| crystal | system | theory | remark | result |
|---|---|---|---|---|
| β-Si$_3$N$_4$(0001) with respective NH$_2$ and NH surface densities of 6.0 and 6.0 nm⁻² | reaction N-Zr(NMe2)3* + NH3 + NH3 → N-Zr(NH2)(NMe2)2* + HNMe2 + NH3 (co-reactant's ligand exchange; following N-H* + Zr(NMe2)4 → N-Zr(NMe2)3* + HNMe2; the grafted Zr is bonded to one NH and one NH2 of the surface), periodic cell with a 1.50 nm² cross section | HSE06-D3(BJ)//r2SCAN+rVV10 with a ωB97M-V cluster correction | r2SCAN+rVV10 missed its lab check on barriers | activation energy from the adsorbed state 1.16 eV; transition-state energy relative to the separated reactants 0.22 eV; reverse barrier from the adsorbed products 0.91 eV; effective barrier with desorption included (largest climb from any state to a later one along the reaction path) 1.16 eV |
| α-cristobalite SiO2(101) with 4.9 single silanols per nm² | etch step (*NH)SiF2(CH3) + H2O(g) → *NH2 + SiF2(CH3)(OH)(g) (H2O breaking the last Si-N back bond), 1.63 nm² cell | HSE06-D3(BJ)//r2SCAN+rVV10 with a CCSD(T) cluster correction | r2SCAN+rVV10 missed its lab check on barriers | activation energy from the adsorbed state 1.41 eV; transition-state energy relative to the separated reactants 0.77 eV; reverse barrier from the adsorbed products 1.39 eV |
| slab of Ge(111) whose top-layer atoms are each capped with one H | etch step (*Ge)SiH2(OH) + H2O(g) → *GeH + SiH2(OH)2(g) (H2O breaking the last Si-Ge back bond), periodic slab with a lateral area of 1.25 nm² | rev-vdW-DF2//r2SCAN+rVV10 | r2SCAN+rVV10 missed its lab check on barriers | activation energy from the adsorbed state 1.09 eV; transition-state energy relative to the separated reactants 0.72 eV; reverse barrier from the adsorbed products 1.50 eV |